Simulation summary

compound  case  functional  remark  free-surface segregation energy from a substitutional site in bulk Cu (negative if bound) (solute left where the cleavage finds it) [eV]
Re-doped Σ3 (112)[11̄0] symmetric tilt grain boundary of fcc Cu  A = 0.63 nm² per solute  r2SCAN  not checked against measurements  0.59